{"formula": "otherwise clean silicon (001)-(2×1) surface", "case": "reaction SiH2* → SiH* + H* (decomposition of an adsorbed fragment; the group's H moves to a surface Si atom that is bonded to its site) bridging neighbouring atoms of two dimers in one row (Si and Si), 2.36 nm² cell", "xc": "r2SCAN+rVV10", "remark": "the reference surface relaxed to a lower form", "ZPE correction to the barrier [eV]": -0.09, "zero-point vibrational contribution to the energy of reaction [eV]": -0.01}
{"formula": "N dopant at the O site of amorphous Ga-Zn-O with cation ratio Ga:Zn = 5:1", "case": "at an O site originally bonded to Ga at 1.90 Å, Ga at 1.92 Å, Zn at 2.01 Å, Zn at 2.12 Å", "xc": "DFT-r2SCAN", "remark": "a learned potential made the glass; not checked against measurements, and a related check on crystals missed; a single hole may be bound too weakly; one site in one model", "effective Hubbard correlation energy U of the defect [eV]": 0.07}
{"formula": "(10-14) CoCl2", "case": "reaction Co(OCH3)* + Cl* → Co vacancy + CoCl(OCH3)(g) at a top Co atom (originally bonded to 5 Cl), 1.49 nm² cell", "xc": "RPBE//r2SCAN+rVV10", "remark": "not checked against measurements", "etch product desorption energy [eV]": 0.82}
{"formula": "SiO2(101) surface (α-cristobalite) bearing 4.9 OH/nm² as single silanols", "case": "reaction O-H* + HfCp2Me2 → O-Hf(C5H5)2Me* + CH4 (first ligand exchange), 1.63 nm² cell", "xc": "r2SCAN+rVV10", "qB(reacting H, TS) [e]": 0.57, "qB(reacting Hf, TS) [e]": 2.19, "qB(reacting C, TS) [e]": -0.48}
{"formula": "aluminum arsenide", "case": "titanium-on-aluminum substitution, charge +1, no free-carrier scattering, 1e20 defects/cm³", "xc": "PBEsol (partly with r2SCAN force constants) + T-matrix and Boltzmann transport", "remark": "the same calculation in r2SCAN missed its lab check on dopants that give free carriers", "⟨τph-def⁻¹⟩ at 0.5 THz (mass difference only) [ns⁻¹]": 0.0016, "⟨τph-def⁻¹⟩ at 1 THz (mass difference only) [ns⁻¹]": 0.031, "⟨τph-def⁻¹⟩ at 1.5 THz (mass difference only) [ns⁻¹]": 0.23, "⟨τph-def⁻¹⟩ at 2 THz (mass difference only) [ns⁻¹]": 1.7, "⟨τph-def⁻¹⟩ at 3 THz (mass difference only) [ns⁻¹]": 5.7, "⟨τph-def⁻¹⟩ at 4 THz (mass difference only) [ns⁻¹]": 4.3}
{"formula": "amorphous AlF3", "case": "reaction Al(hfac)2* + F* + Hhfac(g) → Al(hfac)3* + HF(g) at a top Al atom (originally bonded to 5 F), 1.39 nm² cell", "xc": "rev-vdW-DF2//r2SCAN+rVV10", "remark": "not checked against measurements; a state may be metastable; crowded by its periodic images; one site of one small amorphous model", "ligand-uptake reaction energy [eV]": 0.71}
{"formula": "[Cu(H2O)6]²⁺ + C2H8N2 = [Cu(C2H8N2)(H2O)3]²⁺ + 3 H2O (aqueous)", "case": "ligand, in any protonation state: ethylenediamine", "xc": "r2SCAN-D4/SMD//B3LYP-D4 with no outer waters", "remark": "the same calculation in ωB97M-V/SMD missed its lab check; the method's mean absolute error on like measurements is 8.8 log units", "log₁₀ K_bind (25 °C)": 19.8}
{"formula": "GaAs", "sg": "F-43m", "case": "Ge on As's site at the intrinsic stacking fault on (111), charge -1", "xc": "PBEsol on rescaled r2SCAN geometries (VASP)", "remark": "not checked against measurements; uncertain by about 0.005 eV from the potential step across the fault", "dopant segregation energy at the site closest to the fault plane, taken from the side of the polar fault with the lower dopant energy, negative values meaning segregation is favored [eV]": 0.022, "dopant segregation energy at the most favorable site near the fault, taken from the side of the polar fault with the lower dopant energy, negative values meaning segregation is favored [eV]": 0.010}
{"formula": "wurtzite Al0.67Sc0.33N(0001) film sandwiched between Ti-terminated TiN(111) electrodes under short-circuit conditions", "case": "8 cation planes thick, ordered alloy with zigzag chains of the rarer cation, rock-salt TiN strained to fit the film, abrupt single-domain model, with 1/3 N removed for each outermost cation at its top interface, polarized toward the top interface", "xc": "TASK on r2SCAN+rVV10 geometries", "remark": "the same calculation in HSE06 missed its lab check; the electrode is strained by up to 5.6%", "n-type SBH (polarization away from the interface) [eV]": 0.85, "n-type SBH (polarization into the interface) [eV]": 0.87, "Φp (P pointing away from the interface) [eV]": 3.08, "EF − EV at the interface that the polarisation points towards [eV]": 3.06}
{"formula": "a-InGaZnO4 at a low density of 5.53 g/cm³", "case": "O atom (bonded to 2 Ga and 1 Zn at 1.87 to 1.93 Å), defect-free, quenched sample 2", "xc": "LAK on r2SCAN geometries", "remark": "such values missed their lab check; a learned potential made the glass", "¹⁷O quadrupole coupling constant (C_Q) [MHz]": 4.23}
{"formula": "shorted TiC/BaTiO3/TiC ferroelectric capacitor (tetragonal P4mm film, all layers (001)-oriented)", "case": "17 cation planes thick, ending in TiO2, rock-salt TiC strained to fit the film, abrupt single-domain model", "xc": "r2SCAN+rVV10", "remark": "not checked against measurements; the electrode is strained by up to 8.2%; carriers spilled into the film in r2SCAN+rVV10, so barriers and fields reflect a pinned band edge, not the interface", "bulk-normalized out-of-plane polarization at the film's midplane [%]": 65}
{"formula": "SiH(CH3)2 adsorbed on the Mo(110) surface", "xc": "rev-vdW-DF2", "total net Bader charge summed over the adsorbate atoms [e]": -0.35, "work function change upon adsorption at one adsorbate per 1.12 nm² [eV]": -0.52, "maximum harmonic vibrational wavenumber of the adsorbate [cm^-1]": 3031}
{"formula": "gas-phase dissociative ionization e⁻ + ZnEt(OSiH3) → ZnEt⁺ + SiH3O + 2 e⁻", "xc": "r2SCAN-D4//ωB97X-D3(BJ)", "remark": "not checked against measurements", "thermodynamic energy threshold E_thr at 0 K [eV]": 11.52}
{"formula": "bare Ir(111)", "case": "inhibitor layer of aniline (bound by aniline → aniline*), 1.59 nm² cell", "xc": "optB88-vdW//r2SCAN+rVV10", "remark": "r2SCAN+rVV10 missed its lab check on layers' densities and losses; one more molecule would fit", "θ_sat, until sites run out or further molecules gain over 1.1 eV less than the first [molecules per nm²]": 1.3}
{"formula": "the gas-phase dissociation Rh(NH2)(chd) → Rh(chd) + NH2", "case": "chd: 1,3-cyclohexadiene", "xc": "r2SCAN-D4//ωB97X-D3(BJ)", "remark": "not checked against measurements", "bond dissociation energy (BDE) at 0 K [eV]": 3.65}
{"formula": "wz-Al0.67Sc0.33N:Ca,Ti with 4.17% Ca and 4.17% Ti as percentages of all cation sites", "case": "stress-free, one quasi-random Al28Sc16Ti2Ca2N48 cell", "xc": "DFT-r2SCAN", "remark": "the same calculation in r2SCAN+rVV10 missed its lab check", "ordinary component of the high-frequency dielectric tensor, E ⊥ c": 5.16, "ε∞ parallel to c": 5.43}